## monoclinic HfO2(001) after amination, with 3.8 bridging NH2 and 3.8 bridging OH per nm², etch step *Hf + *NH2 + HF(g) + H2O(g) → *Hf-F + H2O(g) + NH3(g) (HF turning NH2 into NH3, with H2O as the proton's relay), 1.06 nm² cell
r2SCAN+rVV10 results
remark: the surface is metastable, as it has a lower form
N-Hf distance at the transition state (a bond that the reaction breaks, longer of two): 2.51 Å
lower bound on the transition state's imaginary frequency: 307 cm-1